ordered Ga0.25Al0.75P [Cc] by r2SCAN → hole mass (harmonic mean over directions) 0.326 m_e